* Mg₂PtGe [P6₃/mmc, no. 194]: r2SCAN meta-GGA unscreened Drude plasma energy 4.09 eV, minimum principal-axis bare plasma energy ħω_p,min 2.20 eV, lowest plasmon frequency 15.05 eV, solar absorptance at zero transmittance 49 %, VLT (10 nm film) 24 %, width of the photon-energy range with hyperbolic dispersion 0.00 eV
* PdTe2Se [P-1]: r²SCAN+rVV10 average atomic basin volume of palladium from Bader analysis 18.4 Å³, average atomic basin volume of tellurium from Bader analysis 30.4 Å³, average atomic basin volume of selenium from Bader analysis 30.4 Å³
* Ce2Fe17C3 [R-3m]: r2SCAN meta-GGA DOS at the Fermi level 0.63 per eV per atom
* SrBi2PuO8 [Cmmm]: r2SCAN meta-GGA total magnetic moment per atom 0.00 μ_B/atom
* Ti₂NbBi [P4/mmm, no. 123]: r2SCAN meta-GGA principal EFG component Vzz at the Ti site -7.42 ×10²¹ V/m², Ti quadrupolar asymmetry parameter ηQ 0.14, Ti quadrupolar coupling magnitude 44.3 MHz, highest-frequency Ti NQR line 9.48 MHz, principal EFG component Vzz at the Nb site -11.6 ×10²¹ V/m², Nb quadrupolar asymmetry parameter ηQ 0.00
* TlFeVS₃ [P2₁/m, no. 11]: r2SCAN meta-GGA V 3d-band center vs. VBM (occupied states) -1.92 eV, occupation n_3p per S atom 4.7, S 3p-band center vs. VBM (occupied states) -3.57 eV
* FeNi₉Pt₂ [P4/mmm, no. 123]: r2SCAN meta-GGA E_f -0.10 eV/atom
* TiPd4Zn5 [P4/mmm]: r2SCAN meta-GGA Bader partial charge averaged over Ti sites 1.10 e, Bader partial charge averaged over Pd sites -0.51 e, Bader partial charge averaged over Zn sites 0.19 e
* FeNi₉Si₂ [P4/mmm, no. 123]: r2SCAN meta-GGA (remark: metallic, and in good metals electrons carry most of the heat) B/G ratio 2.00, speed of longitudinal sound waves 6.74 km s⁻¹, transverse elastic wave velocity vt 3.69 km s⁻¹, vm 4.12 km s⁻¹, TD 559 K, glass limit of κ_lat 1.6 W/m-K
* Na₅Ni₆O₁₂ [P1, no. 1]: HSE06 hybrid DFT maximum absolute local magnetic moment on Ni (atomic-sphere integration) 0.89 Bohr magnetons, maximum absolute local magnetic moment on O (atomic-sphere integration) 0.14 Bohr magnetons
* Ag₃SbSe₃ [P2₁/c, no. 14]: HSE06 hybrid DFT computed Eg 1.77 eV
* CoMn3N4 [I-42m]: r2SCAN meta-GGA total magnetic moment per atom 1.00 μ_B/atom
* Y8Co5 [P21/c]: r2SCAN meta-GGA total magnetic moment per atom 0.00 μ_B/atom
* BaYCuTe₂S [Cmcm, no. 63]: HSE06 hybrid DFT computed smallest valence-to-conduction band separation at the same k-point 1.79 eV, computed energy gap including spin-orbit interaction 1.06 eV, computed Eg^dir (with SOC) 1.62 eV
* Na₂CuSb₂ [C2/m, no. 12]: r²SCAN+rVV10 Fermi-level DOS projected onto Cu 3d orbitals (per eV per Cu atom) 0.17, Fermi-level DOS projected onto Sb 5s orbitals (per eV per Sb atom) 0.017, Fermi-level DOS projected onto Sb 5p orbitals (per eV per Sb atom) 0.56
* CoTaTe₃ [P2₁/m, no. 11]: r²SCAN+rVV10 occupation n_3d per Co atom 7.8, cobalt 3d band centre (filled states only, Fermi level at zero) -2.38 eV, occupation n_5d per Ta atom 4.0, tantalum 5d band centre (filled states only, Fermi level at zero) -2.76 eV, occupation n_5s per Te atom 1.8, tellurium 5s band centre (filled states only, Fermi level at zero) -11.45 eV
* Li2PuCl6 [P42/mnm]: r²SCAN+U closest Li–Cl contact distance 2.56 Å, closest Pu–Cl contact distance 2.61 Å
* Rb₃SbH₂ [P1̄, no. 2]: r²SCAN+rVV10 m*_DOS (electrons) 0.61 m_0, effective density of states in the conduction band at 300 K 1.2e+19 cm⁻³, splitting between the lowest and second-lowest conduction bands 0.10 eV, effective mass of a hole (m*h) 3.3 m_0, density of states effective mass of holes 7.1 m_0, Nv at 300 K 4.7e+20 cm⁻³
* Mg₂Pt₅B [I4mm, no. 107]: r2SCAN meta-GGA DOS at the Fermi level 0.36 per eV per atom
* FeBrCl [Cmc2₁, no. 36]: r²SCAN+U+rVV10 density of states effective mass of holes 9.7 m_0, Nv at 300 K 7.6e+20 cm⁻³, splitting between the top valence band and the next same-spin band 0.02 eV
* CuAu₄Zn₄ [I4/mmm, no. 139]: r2SCAN meta-GGA interband ε2 averaged over 800–2500 nm 28
* C13H14N2O3S [P-1]: r²SCAN+rVV10 bulk modulus B 14 GPa
* Rb₃Ba₂PaS₆ [C2/m, no. 12]: r²SCAN+rVV10 Bader partial charge averaged over Rb sites 0.80 e, Bader partial charge averaged over Ba sites 1.47 e, Bader partial charge averaged over Pa sites 2.37 e, Bader partial charge averaged over S sites -1.29 e
* BaRh₂Ge₂ [I4/mmm, no. 139]: r2SCAN meta-GGA ε″ (interband, 3 eV) 13, ε″ (interband, 5 eV) 5.9
* C₁₆H₁₂N₂NiO₅ [P1̄, no. 2]: r²SCAN+rVV10 E_f -0.31 eV/atom
* Rb₂CeUS₄ [P2/m, no. 10]: r²SCAN+rVV10 absolute local spin moment on Ce including SOC 1.04 Bohr magnetons, absolute local spin moment on U including SOC 2.41 Bohr magnetons, total spin moment (SOC included) 3.88 μB per formula unit
* Hf2Rh5Au [Pbam]: r2SCAN meta-GGA closest Hf–Rh contact distance 2.71 Å, nearest-neighbour spacing d(Rh–Rh) 2.75 Å, closest Rh–Au contact distance 2.78 Å
* ZrNiP [P-6m2]: r2SCAN meta-GGA DOS at the Fermi level 0.60 per eV per atom
* CaNi₃Sn₂ [P6₃/mmc, no. 194]: r2SCAN meta-GGA N(EF) including spin-orbit coupling 0.49 per eV per atom
* VPd₂ [Immm, no. 71]: r2SCAN meta-GGA wavelength of the dip in R(λ) 700 nm, R at the reflectance dip 59 %
* Ca₂Al₂O₅ [Fmmm, no. 69]: r2SCAN meta-GGA single-crystal elastic constant C11 249 GPa, single-crystal elastic constant C12 76.0 GPa, single-crystal elastic constant C13 119 GPa, single-crystal elastic constant C22 198 GPa, single-crystal elastic constant C23 131 GPa, single-crystal elastic constant C33 246 GPa
* Ca2MnS3 [Pnma]: HSE06 hybrid DFT computed Eg 3.04 eV